Formula; Space group; Method; Cell volume per atom [Å³/atom]
SrCaAg2Sb2; P-3m1, No. 164; r2SCAN+rVV10; 26.6
Rb6O(AsO4)Cl; F-43m, No. 216; r2SCAN+rVV10; 26.1